* Mg7(HPO4)4(PO4)2 in P-1: DFT-r2SCAN H–O nearest-neighbor distance 1.01 Å, P–O nearest-neighbor distance 1.51 Å, Mg–O nearest-neighbor distance 2.00 Å
* RbK2NaBr4 in Cmcm: r²SCAN+rVV10 Na–Br nearest-neighbor distance 2.76 Å, K–Br nearest-neighbor distance 3.18 Å, Rb–Br nearest-neighbor distance 3.50 Å
* Ni14AlP in P4/mmm: DFT-r2SCAN nearest-neighbour Ni–Ni distance 2.44 Å, Ni–P nearest-neighbor distance 2.44 Å, Ni–Al nearest-neighbor distance 2.47 Å
* FePtCu2 in I-4m2: DFT-r2SCAN Fe–Cu nearest-neighbor distance 2.61 Å, Fe–Pt nearest-neighbor distance 2.61 Å, Pt–Cu nearest-neighbor distance 2.61 Å
* Li4TbHo3Te8 in R-3m: r²SCAN+rVV10 Li–Te nearest-neighbor distance 3.01 Å, Ho–Te nearest-neighbor distance 3.05 Å, Tb–Te nearest-neighbor distance 3.07 Å
* Li6FeO4 in P4_2/nmc: r²SCAN+U Li–O nearest-neighbor distance 1.89 Å, Fe–O nearest-neighbor distance 2.01 Å
* MgRh4CuGa2 in P4/mmm: DFT-r2SCAN Rh–Cu nearest-neighbor distance 2.57 Å, Rh–Ga nearest-neighbor distance 2.57 Å, Mg–Rh nearest-neighbor distance 2.62 Å
* U2MnC3 in Immm: DFT-r2SCAN Mn–C nearest-neighbor distance 1.90 Å, U–C nearest-neighbor distance 2.34 Å